First-principles data

crystal & symmetry & case & functional & result \\
\hline
InBAlAs3 & Imm2 & - & HSE06 & calculated direct gap E$_g$,dir 0.949 eV \\
rocksalt lanthanum monoselenide(110) slab & - & 4.3 Å film & GGA-PBE & density of states N(E) averaged over approximately E$_F$ ± 0.2 eV 1.230 states/eV per atom \\